Computed values

Task: estimate the r²SCAN result for half-Heusler SnPdZr.
Answer: cell length a 6.361 Å, volumetric mass density 8.162 g/cc, average nearest-neighbor distance ⟨d_NN⟩ 2.755 Å, d_min(Zr–first shell) 2.755 Å and maximum first-shell Zr–neighbour separation r_max 2.755 Å
When it is measured, a = 6.321 Å (AgAsMg type, powder) and the density is 8.32 g/cm³ (AgAsMg type, powder, X-ray density).